Computed values

SCAN run on epsilon-Fe2N-type tungsten hemicarbide, nitrogen on the carbon site (site 1 of 2), 1-in-9 replacement (remark: doubtful: it includes the strain energy of another functional's geometry) finished: substitution energy = -0.27 eV